Crystal	Symmetry	Case	Method	Result
LiScS2	R-3m, #166	(0001) surface, terminated by half a layer of Li over S	r2SCAN	γ_surf 0.46 J/m^2
ordered Mg0.2Zn0.8S	P3m1, #156	point defect V_Mg, 1a site (0, 0, 0), most favorable growth conditions for the defect	r2SCAN with HSE06 band edges	midgap formation energy 1.19 eV